First-principles data

With rev-vdW-DF2//r2SCAN+rVV10, we obtain for the etch step (*Si)3SiH + Br2(g) → (*Si)3SiBr + HBr(g) (Br2 replacing H) on Si(111), with one H on each top Si atom (1.15 nm² cell) (remark: not checked against measurements) an E_ads before reaction (negative = bound) of -0.34 eV and a reaction energy ΔE = E(separated products) − E(separated reactants), best site found of -1.85 eV. With RPBE//r2SCAN+rVV10, we obtain for the reaction O-Ru(C5H5)* + N2H4 → O-Ru(NHNH2)* + CpH (co-reactant's ligand exchange; following O-H* + RuCp2 → O-Ru(C5H5)* + CpH; the grafted Ru is bonded to one O and one OH of the surface) on α-cristobalite SiO2(101) with 4.9 single silanols per nm² (1.63 nm² cell) (remark: not checked against measurements) an E_ads before reaction (negative = bound) of -0.96 eV, a net reaction energy including product desorption, from separated reactants to separated products of 2.06 eV, an E_rxn at the most stable site found (separated products vs. separated reactants) of 1.72 eV, a reaction energy ΔE, separated reactants → adsorbed products (before desorption) of -0.01 eV and a product desorption energy of 2.06 eV.